Calculated properties

H_i defect in amorphous In-Ga oxide, cation ratio In:Ga = 1:5, mean over samples, Fermi level at the conduction band minimum, against ½H2
functional: DD-PBE0
remark: a learned potential made the glass; not checked against measurements
formation energy at the most stable site (charge +1): -0.14 eV
formation energy at the most stable site (charge -1, counting only the hydride at -1): -0.08 eV